Task: estimate the HSE06 at r2SCAN's lattice result for the complex formed by a Fe dopant on a Ga site and a H interstitial in monoclinic Ga2O3 (charge +1, at a 6-fold site of Ga, Cs symmetry, local vibrational mode: the 2nd highest of 3, a bend or wag of H across its bond to O).
Answer: harmonic frequency ω 1419 cm-1